Computed values

compound; case; theory; remark; lowest single-ligand methoxide spin population (Hirshfeld analysis); maximum Hirshfeld α − β electron population of a single OMe ligand
gaseous Hf(NiPr2)(OMe)3⁻; doublet, anion of: (diisopropylamido)trimethoxohafnium; ωB97X-D3(BJ); the ion is at best metastable; 0.02; 0.11